Relaxed structures from a DFT study of TaAl3 (I4/mmm); D022 structure, under a constant hydrostatic pressure of 8 GPa, in shear on (001) along [010]

They can include metastable forms, forms that only their symmetry keeps from distorting, and reference structures, such as a clean host or a free molecule. Many lattices were held, and may come from another functional.

The crystal (TaAl3), relaxed in r2SCAN with the lattice free, under a hydrostatic pressure of 8 GPa:
{"group": "I4/mmm", "cell": {"a": 3.77, "c": 8.349}, "sites": [["Al", "2b", 0, 0, 0.5], ["Al", "4d", 0, 0.5, 0.25], ["Ta", "2a", 0, 0, 0]]}

The crystal (TaAl3), relaxed in r2SCAN with its shear strain held at 1.4% and its other strains free, under a hydrostatic pressure of 8 GPa:
{"group": "C2/m", "cell": {"a": 9.115, "b": 3.769, "c": 3.77, "beta": 113.63}, "sites": [["Al", "2b", 0, 0.5, 0], ["Al", "4i", 0.25, 0.5, 0.7495], ["Ta", "2c", 0, 0, 0.5]]}

The crystal (TaAl3), relaxed in r2SCAN with its shear strain held at 3.5% and its other strains free, under a hydrostatic pressure of 8 GPa:
{"group": "C2/m", "cell": {"a": 9.054, "b": 3.767, "c": 3.772, "beta": 112.6}, "sites": [["Al", "2b", 0, 0.5, 0], ["Al", "4i", 0.2499, 0.5, 0.7489], ["Ta", "2c", 0, 0, 0.5]]}

The crystal (TaAl3), relaxed in r2SCAN with its shear strain held at 7% and its other strains free, under a hydrostatic pressure of 8 GPa:
{"group": "C2/m", "cell": {"a": 8.974, "b": 3.758, "c": 3.78, "beta": 110.86}, "sites": [["Al", "2b", 0, 0.5, 0], ["Al", "4i", 0.2498, 0.5, 0.7475], ["Ta", "2c", 0, 0, 0.5]]}

The crystal (TaAl3), relaxed in r2SCAN with its shear strain held at 10.5% and its other strains free, under a hydrostatic pressure of 8 GPa:
{"group": "C2/m", "cell": {"a": 8.921, "b": 3.743, "c": 3.793, "beta": 109.08}, "sites": [["Al", "2b", 0, 0.5, 0], ["Al", "4i", 0.2495, 0.5, 0.7461], ["Ta", "2c", 0, 0, 0.5]]}

The crystal (TaAl3), relaxed in r2SCAN with its shear strain held at 14% and its other strains free, under a hydrostatic pressure of 8 GPa:
{"group": "C2/m", "cell": {"a": 8.889, "b": 3.726, "c": 3.81, "beta": 107.28}, "sites": [["Al", "2b", 0, 0.5, 0], ["Al", "4i", 0.2489, 0.5, 0.7441], ["Ta", "2c", 0, 0, 0.5]]}

The crystal (TaAl3), relaxed in r2SCAN with its shear strain held at 17.5% and its other strains free, under a hydrostatic pressure of 8 GPa:
{"group": "C2/m", "cell": {"a": 8.885, "b": 3.702, "c": 3.83, "beta": 105.46}, "sites": [["Al", "2b", 0, 0.5, 0], ["Al", "4i", 0.248, 0.5, 0.7421], ["Ta", "2c", 0, 0, 0.5]]}

The crystal (TaAl3), relaxed in r2SCAN with its shear strain held at 21% and its other strains free, under a hydrostatic pressure of 8 GPa:
{"group": "C2/m", "cell": {"a": 8.899, "b": 3.671, "c": 3.858, "beta": 103.68}, "sites": [["Al", "2b", 0, 0.5, 0], ["Al", "4i", 0.2474, 0.5, 0.7405], ["Ta", "2c", 0, 0, 0.5]]}

The crystal (TaAl3), relaxed in r2SCAN with its shear strain held at 24.5% and its other strains free, under a hydrostatic pressure of 8 GPa:
{"group": "C2/m", "cell": {"a": 8.928, "b": 3.635, "c": 3.894, "beta": 101.95}, "sites": [["Al", "2d", 0, 0.5, 0.5], ["Al", "4i", 0.2466, 0.5, 0.2388], ["Ta", "2a", 0, 0, 0]]}

The crystal (TaAl3), relaxed in r2SCAN with its shear strain held at 31.5% and its other strains free, under a hydrostatic pressure of 8 GPa:
{"group": "C2/m", "cell": {"a": 9.028, "b": 3.537, "c": 3.989, "beta": 98.65}, "sites": [["Al", "2d", 0, 0.5, 0.5], ["Al", "4i", 0.2451, 0.5, 0.2356], ["Ta", "2a", 0, 0, 0]]}

The crystal (TaAl3), relaxed in r2SCAN with its shear strain held at 28% and its other strains free, under a hydrostatic pressure of 8 GPa:
{"group": "C2/m", "cell": {"a": 8.972, "b": 3.595, "c": 3.932, "beta": 100.24}, "sites": [["Al", "2d", 0, 0.5, 0.5], ["Al", "4i", 0.2459, 0.5, 0.2371], ["Ta", "2a", 0, 0, 0]]}

The crystal (TaAl3), relaxed in PBEsol with the lattice free, under a hydrostatic pressure of 8 GPa:
{"group": "I4/mmm", "cell": {"a": 3.766, "c": 8.352}, "sites": [["Al", "2b", 0, 0, 0.5], ["Al", "4d", 0, 0.5, 0.25], ["Ta", "2a", 0, 0, 0]]}

The crystal (TaAl3), relaxed in PBEsol with its shear strain held at 1.4% and its other strains free, under a hydrostatic pressure of 8 GPa:
{"group": "C2/m", "cell": {"a": 9.115, "b": 3.765, "c": 3.766, "beta": 113.6}, "sites": [["Al", "2b", 0, 0.5, 0], ["Al", "4i", 0.25, 0.5, 0.7495], ["Ta", "2c", 0, 0, 0.5]]}

The crystal (TaAl3), relaxed in PBEsol with its shear strain held at 3.5% and its other strains free, under a hydrostatic pressure of 8 GPa:
{"group": "C2/m", "cell": {"a": 9.055, "b": 3.762, "c": 3.768, "beta": 112.58}, "sites": [["Al", "2b", 0, 0.5, 0], ["Al", "4i", 0.2499, 0.5, 0.7488], ["Ta", "2c", 0, 0, 0.5]]}

The crystal (TaAl3), relaxed in PBEsol with its shear strain held at 7% and its other strains free, under a hydrostatic pressure of 8 GPa:
{"group": "C2/m", "cell": {"a": 8.974, "b": 3.754, "c": 3.777, "beta": 110.84}, "sites": [["Al", "2b", 0, 0.5, 0], ["Al", "4i", 0.2497, 0.5, 0.7475], ["Ta", "2c", 0, 0, 0.5]]}

The crystal (TaAl3), relaxed in PBEsol with its shear strain held at 10.5% and its other strains free, under a hydrostatic pressure of 8 GPa:
{"group": "C2/m", "cell": {"a": 8.922, "b": 3.738, "c": 3.791, "beta": 109.06}, "sites": [["Al", "2b", 0, 0.5, 0], ["Al", "4i", 0.2494, 0.5, 0.7459], ["Ta", "2c", 0, 0, 0.5]]}

The crystal (TaAl3), relaxed in PBEsol with its shear strain held at 14% and its other strains free, under a hydrostatic pressure of 8 GPa:
{"group": "C2/m", "cell": {"a": 8.891, "b": 3.72, "c": 3.809, "beta": 107.27}, "sites": [["Al", "2b", 0, 0.5, 0], ["Al", "4i", 0.2487, 0.5, 0.7439], ["Ta", "2c", 0, 0, 0.5]]}

The crystal (TaAl3), relaxed in PBEsol with its shear strain held at 17.5% and its other strains free, under a hydrostatic pressure of 8 GPa:
{"group": "C2/m", "cell": {"a": 8.89, "b": 3.693, "c": 3.832, "beta": 105.46}, "sites": [["Al", "2b", 0, 0.5, 0], ["Al", "4i", 0.2478, 0.5, 0.7418], ["Ta", "2c", 0, 0, 0.5]]}

The crystal (TaAl3), relaxed in PBEsol with its shear strain held at 21% and its other strains free, under a hydrostatic pressure of 8 GPa:
{"group": "C2/m", "cell": {"a": 8.9, "b": 3.66, "c": 3.864, "beta": 103.71}, "sites": [["Al", "2b", 0, 0.5, 0], ["Al", "4i", 0.2471, 0.5, 0.74], ["Ta", "2c", 0, 0, 0.5]]}

The crystal (TaAl3), relaxed in PBEsol with its shear strain held at 24.5% and its other strains free, under a hydrostatic pressure of 8 GPa:
{"group": "C2/m", "cell": {"a": 8.928, "b": 3.62, "c": 3.903, "beta": 102.01}, "sites": [["Al", "2d", 0, 0.5, 0.5], ["Al", "4i", 0.2462, 0.5, 0.238], ["Ta", "2a", 0, 0, 0]]}

The crystal (TaAl3), relaxed in PBEsol with its shear strain held at 31.5% and its other strains free, under a hydrostatic pressure of 8 GPa:
{"group": "C2/m", "cell": {"a": 9.031, "b": 3.473, "c": 4.051, "beta": 99.05}, "sites": [["Al", "2d", 0, 0.5, 0.5], ["Al", "4i", 0.2448, 0.5, 0.236], ["Ta", "2a", 0, 0, 0]]}

The crystal (TaAl3), relaxed in PBEsol with its shear strain held at 30.63% and its other strains free, under a hydrostatic pressure of 8 GPa:
{"group": "C2/m", "cell": {"a": 9.012, "b": 3.522, "c": 4.001, "beta": 99.21}, "sites": [["Al", "2d", 0, 0.5, 0.5], ["Al", "4i", 0.2448, 0.5, 0.2355], ["Ta", "2a", 0, 0, 0]]}

The crystal (TaAl3), relaxed in PBEsol with its shear strain held at 29.75% and its other strains free, under a hydrostatic pressure of 8 GPa:
{"group": "C2/m", "cell": {"a": 8.996, "b": 3.539, "c": 3.986, "beta": 99.6}, "sites": [["Al", "2d", 0, 0.5, 0.5], ["Al", "4i", 0.2449, 0.5, 0.2357], ["Ta", "2a", 0, 0, 0]]}

The crystal (TaAl3), relaxed in PBEsol with its shear strain held at 28% and its other strains free, under a hydrostatic pressure of 8 GPa:
{"group": "C2/m", "cell": {"a": 8.971, "b": 3.575, "c": 3.949, "beta": 100.34}, "sites": [["Al", "2d", 0, 0.5, 0.5], ["Al", "4i", 0.2453, 0.5, 0.2363], ["Ta", "2a", 0, 0, 0]]}

The crystal (TaAl3), relaxed in RPBE with the lattice free, under a hydrostatic pressure of 8 GPa:
{"group": "I4/mmm", "cell": {"a": 3.811, "c": 8.444}, "sites": [["Al", "2b", 0, 0, 0.5], ["Al", "4d", 0, 0.5, 0.25], ["Ta", "2a", 0, 0, 0]]}

The crystal (TaAl3), relaxed in RPBE with its shear strain held at 1.4% and its other strains free, under a hydrostatic pressure of 8 GPa:
{"group": "C2/m", "cell": {"a": 9.219, "b": 3.81, "c": 3.811, "beta": 113.62}, "sites": [["Al", "2d", 0, 0.5, 0.5], ["Al", "4i", 0.25, 0.5, 0.2496], ["Ta", "2a", 0, 0, 0]]}

The crystal (TaAl3), relaxed in RPBE with its shear strain held at 3.5% and its other strains free, under a hydrostatic pressure of 8 GPa:
{"group": "C2/m", "cell": {"a": 9.157, "b": 3.808, "c": 3.814, "beta": 112.6}, "sites": [["Al", "2d", 0, 0.5, 0.5], ["Al", "4i", 0.2499, 0.5, 0.2488], ["Ta", "2a", 0, 0, 0]]}

The crystal (TaAl3), relaxed in RPBE with its shear strain held at 7% and its other strains free, under a hydrostatic pressure of 8 GPa:
{"group": "C2/m", "cell": {"a": 9.076, "b": 3.799, "c": 3.823, "beta": 110.86}, "sites": [["Al", "2d", 0, 0.5, 0.5], ["Al", "4i", 0.2497, 0.5, 0.2474], ["Ta", "2a", 0, 0, 0]]}

The crystal (TaAl3), relaxed in RPBE with its shear strain held at 10.5% and its other strains free, under a hydrostatic pressure of 8 GPa:
{"group": "C2/m", "cell": {"a": 9.021, "b": 3.783, "c": 3.838, "beta": 109.09}, "sites": [["Al", "2d", 0, 0.5, 0.5], ["Al", "4i", 0.2494, 0.5, 0.2458], ["Ta", "2a", 0, 0, 0]]}

The crystal (TaAl3), relaxed in RPBE with its shear strain held at 14% and its other strains free, under a hydrostatic pressure of 8 GPa:
{"group": "C2/m", "cell": {"a": 8.99, "b": 3.763, "c": 3.857, "beta": 107.31}, "sites": [["Al", "2d", 0, 0.5, 0.5], ["Al", "4i", 0.2487, 0.5, 0.2438], ["Ta", "2a", 0, 0, 0]]}

The crystal (TaAl3), relaxed in RPBE with its shear strain held at 17.5% and its other strains free, under a hydrostatic pressure of 8 GPa:
{"group": "C2/m", "cell": {"a": 8.988, "b": 3.737, "c": 3.882, "beta": 105.52}, "sites": [["Al", "2d", 0, 0.5, 0.5], ["Al", "4i", 0.2478, 0.5, 0.2416], ["Ta", "2a", 0, 0, 0]]}

The crystal (TaAl3), relaxed in RPBE with its shear strain held at 21% and its other strains free, under a hydrostatic pressure of 8 GPa:
{"group": "C2/m", "cell": {"a": 9.0, "b": 3.703, "c": 3.915, "beta": 103.77}, "sites": [["Al", "2b", 0, 0.5, 0], ["Al", "4i", 0.2471, 0.5, 0.7397], ["Ta", "2c", 0, 0, 0.5]]}

The crystal (TaAl3), relaxed in RPBE with its shear strain held at 24.5% and its other strains free, under a hydrostatic pressure of 8 GPa:
{"group": "C2/m", "cell": {"a": 9.028, "b": 3.663, "c": 3.957, "beta": 102.07}, "sites": [["Al", "2d", 0, 0.5, 0.5], ["Al", "4i", 0.2463, 0.5, 0.2378], ["Ta", "2a", 0, 0, 0]]}

The crystal (TaAl3), relaxed in RPBE with its shear strain held at 31.5% and its other strains free, under a hydrostatic pressure of 8 GPa:
{"group": "C2/m", "cell": {"a": 9.132, "b": 3.535, "c": 4.083, "beta": 98.97}, "sites": [["Al", "2d", 0, 0.5, 0.5], ["Al", "4i", 0.2448, 0.5, 0.2353], ["Ta", "2a", 0, 0, 0]]}

The crystal (TaAl3), relaxed in RPBE with its shear strain held at 28% and its other strains free, under a hydrostatic pressure of 8 GPa:
{"group": "C2/m", "cell": {"a": 9.072, "b": 3.617, "c": 4.001, "beta": 100.4}, "sites": [["Al", "2d", 0, 0.5, 0.5], ["Al", "4i", 0.2454, 0.5, 0.236], ["Ta", "2a", 0, 0, 0]]}
